DFT (r2SCAN) gives Mg₆NiIn₃ in Pnnm a NN Mg–Ni separation of 2.57 angstrom and a NN Mg–In separation of 2.85 angstrom.

DFT (r2SCAN) gives MgNiGa2 in Cmcm (remark: metallic, and in good metals electrons carry most of the heat) an electronic thermal conductivity κe at 300 K estimated using the Wiedemann-Franz law of 69 W/m·K, a K/μ of 2.15, a longitudinal sound velocity of 5.04 km s⁻¹, a shear-wave speed cs of 2.70 km s⁻¹, an average elastic wave velocity vm of 3.02 km s⁻¹, a Debye temperature TD of 362 K and a minimal lattice thermal conductivity (k_min) of 0.94 W/m·K.

DFT (r2SCAN) gives Ti5RhPt4 in P4/mmm a plasma frequency of 4.59 eV, a Fermi-surface rms average of vF of 4.24 ×10⁵ m/s, a ρ0λ product of 10.7 ×10⁻¹⁶ Ω m², a minimum plasma energy ħω_p of 4.19 eV, a maximum plasma frequency of 4.77 eV and a resistivity scaling figure of merit ρλ for the best axis of 9.70 ×10⁻¹⁶ Ω m².

r²SCAN+U gives CsNpI₄ in C2/c an E above hull of 34 meV/atom and a density ρ of 4.57 g/cc.

DFT (r2SCAN) predicts that Na₄HoNp₃N₈ in C2/m (remark: 4f levels left out) has a theoretical VBM–CBM gap of 0.0 eV.

DFT (r2SCAN) predicts that Mn₂RhSe₄ in Cm has a NN Rh–Se separation of 2.49 angstrom and a NN Mn–Se separation of 2.51 angstrom.

r²SCAN+U+rVV10 gives CsCr(NH3)6(ClO4)2Cl2 in R-3 a net magnetization of 0.085 T.

r²SCAN+rVV10 gives KTcBr6Cl in P1 a NN Br–Cl separation of 2.41 angstrom, a NN Tc–Br separation of 2.45 angstrom and a NN K–Br separation of 3.21 angstrom.

r²SCAN+rVV10 predicts that C₁₄H₂₆N₂O₈ in C2 has a 44 component of the elastic stiffness tensor in Voigt notation of 6.6 GPa, a 55 component of the elastic stiffness tensor in Voigt notation of 15.7 GPa, a 66 component of the elastic stiffness tensor in Voigt notation of 7.2 GPa, a 15 component of the elastic stiffness tensor in Voigt notation of 9.8 GPa, a 25 component of the elastic stiffness tensor in Voigt notation of 3.2 GPa and a 35 component of the elastic stiffness tensor in Voigt notation of 3.5 GPa.

DFT (r2SCAN) predicts that YScAu₂ in P4/mmm has a Vzz at the Y nucleus of -3.16 ×10²¹ V/m², a ηQ(Y) of 0.00, a Vzz at the Sc nucleus of 0.96 ×10²¹ V/m², a ηQ(Sc) of 0.00, a Sc quadrupolar coupling constant CQ (absolute value) of 5.13 MHz and a highest pure quadrupole resonance frequency of scandium of 1.10 MHz.

r²SCAN with spin–orbit coupling predicts that CuMn₂Se₂S₂ in F-43m has a spin magnetisation of 0.62 T.

r²SCAN+U gives Sr₁₀Mg₄FeMo₅O₃₀ in P-1 a magnetic moment of 0.0 μB per atom.